DFT results

According to r2SCAN+rVV10, Fe substituting for Cd in CdSiP2 [I-42d] (1 in 10) has a total magnetization of the cell of 4 μ_B and a largest single-site spin moment (m_max) of 3.270 μ_B.
According to PBEsol, a neutral interstitial H atom in copper mercury iodide [P-42m] (28-atom cell) has a total magnetization of the cell of 1 μ_B and a largest single-site spin moment (m_max) of 0.167 μ_B.
According to r2SCAN+rVV10, substitutional Sb on the Ge site (site 1 of 2) in Al2Ge2O7 [P2_1/m] (1 in 8) has a total magnetization of the cell of 1 μ_B and a largest single-site spin moment (m_max) of 0.200 μ_B.
At the PBEsol level, a neutral Y vacancy (site 4 of 4) in ordered YSc0.75In0.25N2 [R3m] (48-atom cell) (remark: doubtful) shows a total magnetization of the cell of 0.979 μ_B.